Simulation summary

Y4PtGa3 (Imm2) by r2SCAN meta-GGA => density of states within about 0.2 eV of the Fermi level 0.613 states/eV per atom
Ni3Pt4Cu (P4/mmm), at 5 GPa by DFT (PBEsol) => density of states within about 0.2 eV of the Fermi level 1.343 states/eV per atom, spin polarisation near the Fermi level -38.59 %, largest spin moment on one atom 0.700 μB
Ba2Mg2As2O (I4/mmm, tetragonal) by DFT (PBEsol) => formation energy -1.48 eV per atom
Zr2PtNiSi4 (Cmc21, orthorhombic), +2.25% biaxial strain in the (001) plane, other dimensions held by r2SCAN meta-GGA => density of states within about 0.4 eV of the Fermi level 0.476 states/eV per atom, energy relative to the unstrained cell 15.41 meV/atom, mean in-plane stress, positive in tension 6.614 GPa
FeGaO4 (I41md, tetragonal) by CHGNet 0.3.0 (machine-learned potential) => lowest optical phonon at the zone centre (negative if imaginary) 96.07 cm⁻¹
ZnGeSb (P-3m1, trigonal) by PET-MAD-S 1.6 (machine-learned potential) => lowest optical phonon at the zone centre (negative if imaginary) 22.61 cm⁻¹
Sc2Ti3N4 (P-3m1, trigonal) by vdW-DF3-opt1 => volume 11.1 Å³ per atom
Bi2GeO5 (Cmc21, orthorhombic) by HSE06 hybrid DFT => computed band gap 3.72 eV; vs experimental value: Bi2GeO5 (orthorhombic, Cmc21): optical gap = 3.35 eV (powder, nanostructure, from absorption edge near 370 nm, nanosheet microflowers, UV-vis diffuse reflectance)